amorphous InGaZnO4 (a-InGaZnO4), Zn atom (bonded to 4 O; 3.33 Å from the defect) at interstitial H (charge -1; as a hydroxyl; nearest metals Ga at 2.4 Å, Zn at 2.6 Å, In at 2.8 Å, Ga at 3.1 Å and Zn at 3.3 Å) | HSE06 on r2SCAN geometries (remark: such values missed their lab check; a learned potential made the glass; metals trap two of the electrons, and in HSE06 such forms are almost never as stable as charge +1; includes a lasting rearrangement of the glass) | quadrupole coupling C_Q of ⁶⁷Zn: 28.2 MHz
amorphous oxide of In and Zn in the atomic ratio 1:3, Zn atom (bonded to 3 O and 1 H; to 4 O without the defect; 1.72 Å from the defect) at an O vacancy holding one H (charge -1; as H on metal; the missing O was bonded to 1 In and 3 Zn; nearest metals Zn at 2.0 Å, Zn at 2.1 Å, Zn at 2.4 Å, In at 2.5 Å and Zn at 3.1 Å) | r²SCAN (remark: such values missed their lab check; a learned potential made the glass; it may ionize in a larger cell; metals trap two of the electrons, and in HSE06 such forms are almost never as stable as charge +1; includes a lasting rearrangement of the glass) | quadrupole coupling C_Q of ⁶⁷Zn: 17.6 MHz | field-gradient asymmetry η: 0.50